DFT results

Crystal, Symmetry, Case, Method, Result
Si(001), "P2_1/m, #11", H-terminated 15.7 Å slab, WC, ionization potential (IP) 4.2 eV
thortveitite-type In2Si2O7, -, -, AK13, calculated max. energy gap near E_F 4.383 eV; calculated gap between the highest occupied and lowest unoccupied levels 4.383 eV
TiTaMnIr, -, "(110) film, about 9 Å thick, with Pt for the outermost Ir", hybrid DFT (HSE06), WF 4.6 eV
1T-SnSe2, "P-3m1, #164", "Ir(Sn) defect, 1/9 substitution", r²SCAN+D3(BJ), ΔE_sub 0.2 eV